RPBE run on Fe at the Σ11 (113)[1-10] symmetric tilt grain boundary in fcc Cu, one solute atom per 0.85 nm² (remark: only its sign in r2SCAN was checked against measurements) finished: Rice-Wang embrittlement energy per solute atom, signed negative for embrittlers and positive for cohesion enhancers, solute at its lowest-energy site on either fracture surface = -0.09 eV
RPBE run on Y segregated at the Σ7 (21-30)[0001] symmetric tilt grain boundary in hcp Ru, areal solute density 1/0.61 nm⁻² (remark: only its sign in r2SCAN was checked against measurements; the host has moments that may be an artifact) finished: Rice-Wang strengthening energy per solute atom (positive = strengthening, negative = embrittling), solute left at its as-cleaved site = -0.46 eV
r2SCAN meta-GGA run on interstitial B at the metastable form of the Σ5 (310)[001] symmetric tilt grain boundary in θ-CuAl2, areal solute density 1/0.91 nm⁻² (remark: not checked against measurements; on the faces it's nearly two separate defects; the fracture surfaces are metastable) finished: Rice-Wang embrittlement energy per solute atom, signed negative for embrittlers and positive for cohesion enhancers, solute at its lowest-energy site on either fracture surface = -0.02 eV, change in work of separation per area, solute in the most favourable surface site on either side of the fracture = 0.00 J/m2, E(solute at its most stable site on either fracture surface) − E(solute on an interstitial site in bulk CuAl2) = -0.79 eV
r2SCAN meta-GGA run on substitutional W on the Al site at the Al3Sc(111)/Ti(0001) coincidence interface, solute coverage 1 atom per 0.87 nm², 1:4 coincidence cell, 0° rotation, Ti strained -1.6% and -1.6% (remark: this method missed its lab check; an idealized interface, with no sites tried inside the Ti; the conductor would break within itself first) finished: Rice-Wang ΔW_sep per solute, solute retained on the cleaved Al3Sc surface (< 0 embrittling) = 0.15 eV, shift in the work of separation per unit interface area due to segregation, for cleavage leaving the solute on Al3Sc = 0.03 J/m2
DFT (PBEsol) run on interstitial B at the metastable form of the coincidence interface of Si-terminated NiSi2(111) with N-terminated TiN(111), one impurity atom per 0.88 nm², near-coincidence match of 7:12 surface cells, in-plane rotation 10.9°, misfit accommodated by straining TiN -2.8% and -2.8% (remark: the same calculation in r2SCAN missed its lab check; an idealized interface, with no sites tried inside the TiN; the clean interface may be only metastable; the conductor would break within itself first; the fracture surfaces are metastable) finished: Rice-Wang ΔW_sep per solute, solute retained on the cleaved TiN surface (< 0 embrittling) = -2.69 eV
r2SCAN meta-GGA run on Bi at the Σ5 symmetric tilt grain boundary with [001] tilt axis and (210) GB plane in bcc Mo, areal solute density 1/0.89 nm⁻² (remark: only its sign was checked against measurements) finished: Rice-Wang embrittlement energy per solute atom, signed negative for embrittlers and positive for cohesion enhancers, solute at its lowest-energy site on either fracture surface = -3.45 eV, change in work of separation per area, solute in the most favourable surface site on either side of the fracture = -0.62 J/m2
RPBE run on Ti substituting for Si at the coincidence interface of Si-terminated CoSi2(111) with Ti(0001), solute coverage 1 atom per 0.86 nm², 7:12 coincidence cell, 10.9° rotation, Ti strained -2.2% and -2.2% (remark: the same calculation in r2SCAN missed its lab check; an idealized interface, with no sites tried inside the Ti; the partner has distorted; the fracture surfaces are metastable; the interface was relaxed in a higher electronic state; the conductor would break within itself first) finished: Rice-Wang ΔW_sep per solute, solute retained on the cleaved CoSi2 surface (< 0 embrittling) = 0.08 eV
RPBE run on Cl on the Al site at the metastable θ-CuAl2(001) (Al-terminated)‖WC-type TaN(0001) (N-terminated) coincidence interface, one impurity atom per 1.08 nm², near-coincidence match of 3:15 surface cells, in-plane rotation 15°, misfit accommodated by straining TaN 0.1% and -3.7% (remark: the same calculation in r2SCAN missed its lab check; an idealized interface, with no sites tried inside the TaN; the clean interface may be only metastable; may depend strongly on the coverage; a lower structure may exist; the fracture surfaces are metastable; a lower, rearranged form isn't counted; the conductor would break within itself first) finished: Rice-Wang ΔW_sep per solute, solute retained on the cleaved CuAl2 surface (< 0 embrittling) = -2.24 eV
RPBE run on V at the Cu(111)/TaN(0001) coincidence interface with N-terminated WC-type TaN, one impurity atom per 0.66 nm², near-coincidence match of 4:3 surface cells, in-plane rotation 30°, misfit accommodated by straining TaN -0.6% and -0.6% (remark: the same calculation in r2SCAN missed its lab check; an idealized interface, with no sites tried inside the TaN; the two sides sheared, so it depends on the coverage; the fracture surfaces are metastable) finished: free-surface minus interface segregation energy per solute atom (Rice-Wang, negative = embrittling), with the solute on the Cu fracture surface = 2.82 eV
r2SCAN meta-GGA run on Si-site Ti at the commensurate WSi2(110)/TaN(0001) heterointerface, with tetragonal WSi2 and Ta-terminated TaN of WC type, one impurity atom per 0.71 nm², near-coincidence match of 4:9 surface cells, in-plane rotation 0.2°, misfit accommodated by straining TaN 3.1% and 2.3% (remark: this method missed its lab check; an idealized interface, with no sites tried inside the TaN; the host has moments that may be an artifact; the conductor would break within itself first) finished: Rice-Wang ΔW_sep per solute, solute retained on the cleaved TaN surface (< 0 embrittling) = 1.13 eV, shift in the work of separation per unit interface area due to segregation, for cleavage leaving the solute on TaN = 0.26 J/m2
r²SCAN+rVV10 run on S at the coincidence interface of Mo(110) with two sheets of graphene, one solute atom per 1.12 nm², matched at 16:22 surface cells, rotated by 6.2°, graphene strained by -0.1% and -2.6% (remark: the same calculation in r2SCAN missed its lab check; an idealized interface, with no sites tried inside the graphene) finished: Rice-Wang strengthening potency per solute atom for solute remaining on graphene after fracture (negative for an embrittler) = 3.76 eV, ΔW_sep per area, solute on the graphene fracture surface = 0.54 J/m2
RPBE run on Sn-doped Σ9 (114)[1-10] symmetric tilt grain boundary of fcc Ir, areal solute density 1/1.25 nm⁻² (remark: only its sign in r2SCAN was checked against measurements; the parted cell's thin grains changed as it relaxed) finished: Rice-Wang embrittlement energy per solute atom, signed negative for embrittlers and positive for cohesion enhancers, solute at its lowest-energy site on either fracture surface = -1.70 eV